w-InN / HSE06 hybrid DFT / calculated direct band gap 0.743 eV [experiment: band gap = 0.7 eV (approximate)]